First-principles data

Formula & System & Functional & Remark & Quadrupole coupling C_Q of ⁶⁷Zn [MHz] \\
\hline
amorphous InGaZnO4 of low density (5.53 g/cm³) & Zn atom (bonded to 4 O; to 3 O without the defect; 2.27 Å from the defect) at interstitial H (charge -1; as a hydroxyl; nearest metals Zn at 2.3 Å, Zn at 2.4 Å, Ga at 3.0 Å, In at 3.0 Å and Zn at 3.0 Å) & LAK on r²SCAN geometries & such values missed their lab check; a learned potential made the glass; metals trap two of the electrons, and in HSE06 such forms are almost never as stable as charge +1; includes a lasting rearrangement of the glass & -13.1 \\